DFT results

1. MnPd8 (I4/mmm), (110) surface, 11.6 Å film: WC density of states within about 0.2 eV of the Fermi level 1.378 states/eV per atom, spin polarisation near the Fermi level 10.78 %, largest spin moment on one atom 3.781 μB
2. VCdI4, sheet: WC ionization potential 4.8 eV
3. Ta2MoGa2 (No. 127): AM05 theoretical band gap 0.0 eV
4. MgZn3S4 (No. 121), Se_S, 1/16 substitution: vdW-DF3-opt1 (remark: doubtful: it includes the strain energy of another functional's geometry) substitution energy 0.6 eV